Crystal & Space group & System & Method & Remark & Result \\
\hline
(101) surface of α-cristobalite SiO2 with a single-silanol density of 4.9 nm⁻² & - & C atom (in C6H17HfN2; bonded to 2 H, N and C; one of 2 alike) of the adsorbed product of the step O-Hf(NEtMe)3* + H2 → O-HfH(NEtMe)2* + HNEtMe (earlier: Hf(NEtMe)4 binds at O-H and loses NEtMe as HNEtMe), adsorption density 0.61 nm⁻² & r2SCAN ΔSCF on r2SCAN+rVV10 geometries & not checked against measurements; the product may have lower forms & XPS chemical shift of C 1s vs. C bonded to 2 H, N and C in Hf(NEtMe)4(g) -0.22 eV; initial-state part of the C 1s shift (relative to C bonded to 2 H, N and C in gaseous Hf(NEtMe)4) 0.38 eV; final-state (screening) part of the C 1s shift (relative to C bonded to 2 H, N and C in gaseous Hf(NEtMe)4) -0.60 eV \\
diamond cubic Si & Fd-3m & C on Si's site next to N on Si's site, charge -1, atom: C with 3 Si at 1.86 to 1.87 Å, part of the defect & PBEsol ΔSCF on r2SCAN geometries & such values missed their lab check; one k-point can split like atoms by about 0.3 eV & C 1s XPS chemical shift vs. C on the Si site (q = 0) -1.98 eV \\
hydroxylated monoclinic HfO2(-111), with 2.3 terminal OH and 2.3 bridging OH per nm² & - & C atom (in C3H5O2; bonded to 2 O and C) of reacted EtCOOH (split into C3H5O2 (on Hf) and H (on O)), coverage 0.76 per nm² & r2SCAN ΔSCF on r2SCAN+rVV10 geometries & not checked against measurements; other products may be lower; less sure, as electrons probably drifted into a level that the hole pulls down & core-level C 1s binding-energy shift (relative to C bonded to 2 O and C in gaseous EtCOOH) -1.20 eV; final-state (screening) part of the C 1s shift (relative to C bonded to 2 O and C in gaseous EtCOOH) -1.87 eV \\
Mo(110)-(2×1) with 0.5 ML of O in threefold hollow sites & - & C atom (in C9H17N2Zr; bonded to 3 H and N; one of 4 alike) of reacted ZrCp(NMe2)3 (split into C9H17N2Zr (on Mo and O) and C2H6N (on Mo)), adsorption density 0.89 nm⁻² & r2SCAN ΔSCF on r2SCAN+rVV10 geometries & not checked against measurements; other products may be lower & ΔBE(C 1s) vs. C bonded to 3 H and N in CpZr(NMe2)3(g), after adding the work function Φ of the adsorbate-free surface -0.68 eV; initial-state part of the C 1s shift (relative to C bonded to 3 H and N in gaseous ZrCp(NMe2)3, after adding the adsorbate-free surface's work function) 1.27 eV; final-state (screening) part of the C 1s shift (relative to C bonded to 3 H and N in gaseous ZrCp(NMe2)3, after adding the adsorbate-free surface's work function) -1.95 eV \\
(2×2)-O/Ru(0001) (0.25 ML, hcp hollow) & - & C atom (in C6H6Mo; bonded to H, 2 C and Mo; one of 6 alike) of reacted Mo(C6H6)2 (split into C6H6Mo (on O and Ru) and C6H6 (with no bond to the surface)), adsorption density 0.99 nm⁻² & r2SCAN ΔSCF on r2SCAN+rVV10 geometries & not checked against measurements; other products may be lower & core-level C 1s binding-energy shift (relative to C bonded to H, 2 C and Mo in gaseous Mo(C6H6)2, after adding the adsorbate-free surface's work function) -0.18 eV; initial-state part of the C 1s shift (relative to C bonded to H, 2 C and Mo in gaseous Mo(C6H6)2, after adding the adsorbate-free surface's work function) 2.05 eV; final-state (screening) part of the C 1s shift (relative to C bonded to H, 2 C and Mo in gaseous Mo(C6H6)2, after adding the adsorbate-free surface's work function) -2.23 eV \\
(111) surface of TiN with a full oxygen overlayer where the next nitrogen layer would lie and hydrogen on every third oxygen atom & - & C atom (in C6H19N2Si, which has no bond to the surface; bonded to 3 H and Si; C-Si 1.87 Å) of reacted SiMe2(NMe2)2 (turned into C6H19N2Si (with H from the slab, with no bond to the surface)), adsorption density 1.08 nm⁻² & RPBE ΔSCF on r2SCAN+rVV10 geometries & not checked against measurements; an idealized termination; other products may be lower; a charge-transfer final state, so the main line may lie higher & binding-energy shift ΔE_B of the C 1s level from that of C bound to 3 H and Si in gaseous (CH3)2Si[N(CH3)2]2 after addition of the adsorbate-free surface's work function φ -0.05 eV \\
clean (0001) face of Al2O3 in the alpha phase & - & C atom (in C2H5Al; bonded to 2 H, C and Al) of reacted AlEt3 (split into C2H5Al (on O) and 2 × C2H5 (on Al)), adsorption density 0.73 nm⁻² & HSE06 ΔSCF on r2SCAN+rVV10 geometries & not checked against measurements; other products may be lower & C 1s CLS (ref. C bonded to 2 H, C and Al in AlEt3 gas) -1.27 eV \\